First-principles data

monoclinic NiSiO4 (space group C2/m, No. 12); r2SCAN+U; atomic volume: 11 Å³/atom